Computed values

formula; symmetry; system; functional; Ead of NH3 on a metal(loid) cation [eV]
MnTi2O6 (110) surface; #136; on: cation, u: Mn 0.8; r²SCAN+U with 0.8 eV on Mn; -1.73
ordered Ga0.5Al1.5O3 (0001) surface; #148; -; r2SCAN; -1.68